Calculated properties

As-site H in c-BAs (charge -1, 1 unpaired electron, H relaxed off the site) was studied in DFT-HSE06, where its shortest H–B distance among the neighbors of H and of its initial site equals 1.19 Å, its H–B stretching force constant for the nearest B among the neighbors of H and of its initial site equals 21.7 eV/Å², its shortest H–As distance among the neighbors of H and of its initial site equals 2.66 Å, its H–As stretching force constant for the nearest As among the neighbors of H and of its initial site equals 1.1 eV/Å², its H–B distance for the 2nd to 3rd nearest B atoms among the neighbors of H and of its initial site equals 2.66 Å and its H–B bond-stretching force constant k (2nd–3rd closest B among the neighbours of H and of its original site) equals -0.1 eV/Å².